DFT results

WMo2 in P-3m1 by DFT-LDA -> DOS within ~0.2 eV of E<sub>F</sub> 0.563 states/eV per atom, average Fermi velocity 7.606 10⁵ m/s
C2 W1 Zr1 in R-3m, #166 by DFT (r2SCAN) -> DOS within ~0.2 eV of E<sub>F</sub> 0.273 states/eV per atom, average Fermi velocity 6.078 10⁵ m/s
Nb1 Pt1 Se4 in P2/m, #10 by r2SCAN+rVV10 -> DOS within ~0.2 eV of E<sub>F</sub> 0.559 states/eV per atom
Nb (columbium) in Fm-3m, #225 by DFT (r2SCAN) -> DOS within ~0.2 eV of E<sub>F</sub> 1.348 states/eV per atom
V<sub>2</sub>N (divanadium nitride) in P-31m, #162, using the Nb<sub>2</sub>N cell parameters by DFT (PBEsol) -> DOS within ~0.2 eV of E<sub>F</sub> 0.931 states/eV per atom
Si4 Ti3 V1 in Pmmm, #47, (001) biaxial strain, ε = +0.5% by DFT (PBE) -> DOS within ~0.2 eV of E<sub>F</sub> 0.636 states/eV per atom
Co4 Mn3 in R-3m, #166, (0001) biaxial strain, ε = -1% by DFT-LDA -> DOS within ~0.2 eV of E<sub>F</sub> 1.506 states/eV per atom, strain-induced change in total energy 4.589 meV/atom, average in-plane normal stress (+ tensile, − compressive) -7.873 GPa
B2 ScAl in Pm-3m by DFT-LDA -> DOS within ~0.2 eV of E<sub>F</sub> 0.395 states/eV per atom, average Fermi velocity 4.325 10⁵ m/s